Computed values

A surface Mo atom (bonded to 10 Mo, and to Si of the adsorbate; level with the adsorbate-free surface's top heavy atom; one of 4 alike) beside reacted SiBr4 (split into BrSi (on Mo) and 3 × Br (on Mo)) on bare Mo(110) (coverage 0.89 per nm²) was studied in RPBE ΔSCF on r²SCAN+rVV10 geometries (remark: its lab check passed, but had no case like this; other products may be lower), where its Mo 3d5/2 binding energy (referenced to the Fermi level, calibrated to one measured line) equals 227.57 eV and its binding energy offset of the molybdenum 3d5/2 photoemission peak from the substrate's own peak equals -0.33 eV.
The reaction O(surface) + Cl2(g) → 2 Cl(surface) + 1/2 O2(g) on Cu2O(111), initially unterminated, after 7.3 O/nm² were exchanged for 2 Cl each (1.24 nm² cell) was studied in RPBE//r²SCAN+rVV10 (remark: not checked against measurements; a rebuilt layer, which a real surface needn't reach), where its average reaction energy from zero to this coverage equals -0.95 eV.
The Cr_i defect in B1 magnesium oxide (in the lowest form on its migration path) was studied in r²SCAN (remark: the supercell may bias an open shell's anisotropy; not checked against measurements), where its lowest principal value of the elastic dipole tensor for q = +1, EF = E_VBM (positive = expansive) equals 19.6 eV, its elastic dipole P_mid (intermediate eigenvalue, positive for outward expansion of the crystal), charge +1, EF = VBM equals 33.8 eV and its largest principal value of the elastic dipole tensor in charge state +1 with the Fermi level at the VBM (positive for lattice expansion) equals 35.0 eV.
Within harmonic transition-state theory on rev-vdW-DF2, the reaction Ru(Me-amd)2(CO)2* → Ru(Me-amd)2(CO)* + CO* on Ru(0001) precovered with 4.4 C2H5 per nm² (1.59 nm² cell, Me-amd: N,N'-dimethylacetamidinate) (remark: this method missed its lab check on clean surfaces' barriers; the barrier may be too high, as the path starts above the reactants' lowest state; the layer rearranges into a higher form than its reference, and a lower one may exist; the search may have missed a lower arrangement of the layer; may be too fast, as any rise to the separated fragments isn't counted) is found to have a log10 γ (reaction probability per gas-phase collision with the surface, no blocking by the layer, 300 °C) of -0.7.
The band of the Si-O stretch of OH bonded to Hf and Si (one mode per cell) at the reacting site before the step O-HfCl3* + MeOH → O-HfCl2(OMe)* + HCl (earlier: HfCl4 binds at O-H and loses Cl as HCl) on α-cristobalite SiO2(101) surface with 4.9 single silanol groups per nm² (1.6 nm² cell) was studied in rev-vdW-DF2, where its ⟨d⟩ of the stretching bonds equals 1.688 Å.
the reaction Cu(hfac)(vtms)(g) + 8/3 NH3(g) → Cu(s) + vtms(g) + 3/2 C2H2(g) + 2 CO(g) + 4/3 N2(g) + 6 HF(g) (hfac: hexafluoroacetylacetonate, vtms: vinyltrimethylsilane, SiC5H12) was studied in optB88-vdW//rev-vdW-DF2 (remark: this method missed its lab check, putting depositions too far uphill), where its ΔEel for the reaction equals 4.50 eV, its Gibbs reaction energy at 200 °C, all gases at 1 bar each equals -2.26 eV, its Gibbs reaction energy at 300 °C, all gases at 1 bar each equals -3.52 eV and its Gibbs reaction energy at 400 °C, all gases at 1 bar each equals -4.79 eV.
Within r²SCAN, the 102 O atoms in amorphous InGaZnO_x (In/Ga/Zn molar ratio 3/2/1) (defect-free, quenched sample 7) (remark: not checked against measurements; a learned potential made the glass) is found to have a mean initial-state O 1s BE shift of the 3 atoms with 3 In nearest neighbors (vs. the overall O mean) of -0.14 eV, an initial-state contribution to the oxygen 1s binding-energy shift, averaged over the 11 sites bonded to 3 indium and 1 gallium atoms and referenced to the average of all oxygen sites of 0.03 eV, an initial-state contribution to the oxygen 1s binding-energy shift, averaged over the 5 sites bonded to 3 indium and 1 zinc atoms and referenced to the average of all oxygen sites of -0.04 eV, a mean initial-state O 1s BE shift of the 8 atoms with 4 In nearest neighbors (vs. the overall O mean) of 0.10 eV, an initial-state contribution to the oxygen 1s binding-energy shift, averaged over the 8 sites bonded to 1 indium and 2 gallium atoms and referenced to the average of all oxygen sites of 0.13 eV and a site-averaged initial-state O 1s core-electron binding energy (CEBE) shift in the 1 In + 1 Ga + 1 Zn coordination environment (11 sites, zero at the mean of all O) of -0.14 eV.
Within r²SCAN+rVV10, the band of the Al-O stretch of OH bonded to two Al (5 modes per cell) at the reacting site before the step O-H* + O-HfCl3* → (O)2HfCl2* + HCl (earlier: HfCl4 binds at O-H and loses Cl as HCl) on hydroxylated α-Al2O3(0001) with a bridging OH density of 15.3 nm⁻² (1.4 nm² cell) (remark: such values missed their lab check in r2SCAN+rVV10; less sure, as it couples to atoms that were held) is found to have a harmonic freq. (intensity-weighted avg.) of 697 1/cm and a harmonic wavenumber with deuterium substituted for hydrogen of 683 1/cm.
a freestanding (011)-oriented Hf0.5Zr0.5O2 thin film 8 cation layers thick, cut from the ferroelectric orthorhombic Pca2_1 phase (polar axis c, Hf and Zr in alternate planes, with 1 H2O taken up on each face per 37 Å² cell) was studied in r²SCAN+rVV10 (remark: this method missed its lab check; includes the effect of the field from its faces' net charge; the bare film is only metastable; it may have no barrier to the lower form; only metastable), where its reaction energy per H2O taken up by the bare film (negative if exothermic) equals -2.055 eV.
Within RPBE//rev-vdW-DF2, CH3C(CH2)NH2 adsorbed on the Al/Cu-terminated (101) surface of θ-CuAl2 (remark: the same calculation in rev-vdW-DF2 missed its lab check) is found to have an adsorption energy ΔE_ads (exothermic negative) of -0.23 eV and a formation energy taking CH4(g), NH3(g) and H2(g) as reference states of 3.41 eV.
The W_Ti defect in rutile titanium dioxide (space group P4_2/mnm) (charge 0, spin 1, about Cs symmetry, nucleus: Ti with 6 O at 1.99 to 2.06 Å, with the most spin) was studied in DD-PBE0 on HSE06 geometries (remark: not checked against measurements), where its CQ(⁴⁷Ti) equals 21.2 MHz.
inward diffusion of N at the Ni/Si-terminated NiSi(010) surface (axes b < a < c, 1.7 N atoms/nm², from its most stable site on the surface to that up to 2.15 Å deep) was studied in r²SCAN+rVV10 on rescaled rev-vdW-DF2 geometries (remark: not checked against measurements; a whole plane shifted sideways, so it may depend on the slab's size), where its Ea (overall, without ZPE) equals 2.40 eV.
The Y_Hf–Si_Hf complex in hafnium oxide (HfO2) (space group Pca2_1) (charge 0, spin 1/2, about C1 symmetry, nucleus: Y with 8 O at 2.21 to 2.81 Å, part of the defect, 4.44 Å from the atom with the most spin) was studied in PBEsol on HSE06 geometries (remark: a lower, rearranged state exists; the electron may be partly the host's own; the isotropic part lacks core polarization), where its A_iso(⁸⁹Y) equals 0.16 MHz and its anisotropic ⁸⁹Y hyperfine parameter b (A∥ = a + 2b) equals 0.03 MHz.
An ordered substitutional alloy with N occupying 1/16 of the Si sites in silicon (Si) (space group Fd-3m) (neutral Si15N cell of symmetry R3m, in shear on (111) along [11-2], other stresses relaxed) was studied in r²SCAN (remark: the structure may change to another form before the highest stress; the cell distorts with no load, and only one orientation of that was followed), where its stored elastic energy under 37.6% shear deformation equals 185.1 meV/atom.
Within DD-PBE0 on HSE06 geometries, the Mg_Si–Ga_Si complex in 4H-silicon carbide (space group P6_3mc) (4H polytype, charge 0, spin 3/2, on the hexagonal site of Si and the quasi-cubic site of Si, about Cs symmetry, nucleus: Mg with 4 C at 2.08 to 2.17 Å, part of the defect, 2.08 Å from the atom with the most spin) is found to have a ²⁵Mg NQCC of -2.93 MHz and a spin density integrated over the atom's Voronoi cell of 0.141 electrons.
octafluorocyclobutane adsorbed on bare Al(111) (coverage 0.91 per nm², intact) was studied in r²SCAN+rVV10, where its surface deformation energy equals 0.00 eV, its deformation energy of the adsorbate equals 0.01 eV, its interaction term of the adsorption energy, with adsorbate and surface in their deformed geometries equals -0.30 eV and its non-local van der Waals contribution to the adsorption energy equals -0.23 eV.
A metal with a share of the trapped electrons at interstitial H (charge -1; with two electrons trapped on metals) in amorphous InGaZnO_x (In/Ga/Zn molar ratio 4/1/1) was studied in HSE06 ΔSCF on r²SCAN geometries (remark: not checked against measurements; a learned potential made the glass; without the cell's charged background, about 0.2 eV higher per unit of positive charge; some sites may ionize in a larger cell; some sites aren't minima in HSE06; most sites include a lasting rearrangement of the glass; most sites are probably less stable than at charge +1), where its In 3d BE shift vs. the defect-free film's In mean (average of 46 In sites) equals -0.32 eV, its lowest In 3d binding energy shift among 46 In sites with respect to the In average in the defect-free film equals -1.06 eV, its In 3d chemical shift with respect to the average In 3d binding energy in the defect-free film, highest of 46 sites where that atom is indium equals 0.64 eV, its In 3d XPS binding-energy shift from the element's average in the defect-free film (mean over the 13 sites 3-fold coordinated by O) equals -0.06 eV, its In 3d XPS binding-energy shift from the element's average in the defect-free film (mean over the 23 sites 4-fold coordinated by O) equals -0.45 eV and its In 3d XPS binding-energy shift from the element's average in the defect-free film (mean over the 9 sites 5-fold coordinated by O) equals -0.40 eV.
Within PBEsol, the band of the wag of NH2 bonded to Si (mixed with the bend of NH bonded to two Si; one mode per cell) at the reacting site after the step Ru(dmbd)(CO)3 → Ru(dmbd)(CO)2* + CO (dmbd = 2,3-dimethylbutadiene) on β-Si3N4(0001) with 6.0 NH2/nm² and 6.0 NH/nm² (1.5 nm² cell) (remark: not checked against measurements; the product may have lower forms; less sure, as it couples to atoms that were held) is found to have an IIR per cell (E ⊥ surface) of 2.4 km/mol.
The Fe_Ga–As_N complex in wurtzite gallium nitride (charge +1, spin 2, about C3v symmetry, nucleus: N with 4 Ga at 1.97 to 2.00 Å, 2.66 Å from the atom with the most spin) was studied in r²SCAN on HSE06 geometries (remark: may be spin-contaminated; in a test radical the isotropic part was over 25% off the all-electron value), where its ¹⁴N isotropic hyperfine coupling constant equals 1.03 MHz and its ¹⁴N anisotropic hyperfine constant b (A∥ = a + 2b) equals 0.37 MHz.
The As_i defect in stibnite antimony trisulfide (space group Pnma) (in the growth that favours it most, with chemical potentials relative to the elements of 0 eV for As) was studied in r²SCAN+rVV10 with HSE06 band edges (remark: a lower state may be missing; not checked against measurements), where its defect formation energy of the +4 charge state for EF at the valence band edge equals -1.29 eV, its defect formation energy of the +3 charge state for EF at the valence band edge equals -1.32 eV, its defect formation energy of the +2 charge state for EF at the valence band edge equals -0.21 eV, its defect formation energy of the +1 charge state for EF at the valence band edge equals 0.47 eV, its defect formation energy of the 0 charge state for EF at the valence band edge equals 1.85 eV and its defect formation energy of the -1 charge state for EF at the valence band edge equals 2.68 eV.
Within harmonic transition-state theory on optB88-vdW//rev-vdW-DF2, the reaction SiH3N(CH3)2* → N(CH3)2* + SiH3* on Si-terminated CoSi2(111) precovered with 1.8 PF3 per nm² (1.12 nm² cell) (remark: the same calculation in rev-vdW-DF2 missed its lab check on clean surfaces' barriers; a lower path may have been missed; any barrier to entering the layer is left out; may be too fast, as any rise to the separated fragments isn't counted) is found to have a log10 γ (reaction probability per gas-phase collision with the surface, no blocking by the layer, 300 °C) of -1.9.
The Au_In defect in zinc-blende indium phosphide (space group F-43m) (charge +1, spin 3/2, about Td symmetry, nucleus: In with 4 P at 2.56 Å, 7.24 Å from the atom with the most spin, mean of 12 alike) was studied in HSE06 (remark: the ground state is unsure; the isotropic part lacks core polarization), where its isotropic hyperfine coupling constant a_iso for ¹¹⁵In equals -1.82 MHz and its anisotropic ¹¹⁵In hyperfine interaction constant b (A∥ = a + 2b) equals 0.50 MHz.
Si-C bond rupture in the SiF3-C6H5 model cluster by F⁻(aq), representing a pristine or plasma-processed low-k film (3 further explicit waters, etchant at 1 mol/L, associative path) was studied in ωB97M-V/SMD//B3LYP-D4 (remark: this method missed its lab check), where its first-intermediate (adduct) electronic energy relative to the free reactants equals -94.4 kJ mol⁻¹, its ΔE‡_elec (separated reactants → TS2, Si–O bond formation) equals -69.0 kJ mol⁻¹, its electronic energy of the adduct intermediate IM2 with respect to the separated reactants equals -88.6 kJ mol⁻¹, its electronic energy of the third transition state (Si–C bond breaking with hydrogen transfer) with respect to the isolated reactants equals 25.1 kJ mol⁻¹ and its electronic energy of the product complex relative to the isolated reactants equals -196.2 kJ mol⁻¹.
Within HSE06, N on As's site next to O on As's site in zinc-blende GaAs (space group F-43m) (charge 0, spin 1/2, about Cs symmetry, nucleus: O with 3 Ga at 1.99 to 2.00 Å, part of the defect, 3.26 Å from the atom with the most spin) (remark: this charge is never the stable one) is found to have a principal component of A(¹⁷O) with the smallest absolute value of -48.8 MHz, a ¹⁷O principal hyperfine coupling constant (middle by magnitude) of -49.0 MHz, a largest-magnitude principal value of the ¹⁷O hyperfine tensor of -61.9 MHz and a core spin-polarisation contribution to A_iso(¹⁷O) of 2.53 MHz.